First-principles data

TaSnSe4 (P-3m1) | PBE+D3(BJ) | formation energy: -0.5 eV/atom
K4PbP2 (R-3m, no. 166) | SCAN (remark: doubtful: it includes the strain energy of another functional's geometry) | formation energy: -0.2 eV/atom
VZrS2Se2 (P-3m1, no. 164) | PBE+D3(BJ) | formation energy: -1.0 eV/atom
D03 Ni3Sb | PBE | formation energy: -0.1 eV/atom; vs measured: Ni3Sb (δ, Pmmn): formation enthalpy = -75.3 kJ/mol